{"compound": "amorphous In-Ga-Zn oxide (In:Ga:Zn = 2:1:1)", "system": "In atom (bonded to 5 O at 2.12 to 2.20 Å), defect-free, quenched sample 8", "method": "r²SCAN", "remark": "such values missed their lab check, which had only other elements; a learned potential made the glass", "quadrupole coupling C_Q of ¹¹⁵In [MHz]": -82, "field-gradient asymmetry η": 0.55}
{"compound": "a C dangling bond (backed by three Si, a C adatom over a second-layer C) near the interface of SiO2 on the polar faces of 4H-SiC (model 2)", "system": "0.5 Å into the amorphous SiO2 from interface 1, the Si face, (0001), of 4H-SiC against SiO2, total charge 0, reaction: C• + H2 → C-H + H", "method": "RPBE", "remark": "one path at one site in one model; the released atom ends up bonded, not free; the same calculation in HSE06 missed its lab check", "energy of the initial state relative to the neutral dangling bond alone and H2 in the gas [eV]": 0.78, "energy of the transition state relative to the neutral dangling bond alone and H2 in the gas [eV]": 0.93, "energy of the final state relative to the neutral dangling bond alone and H2 in the gas [eV]": -1.63}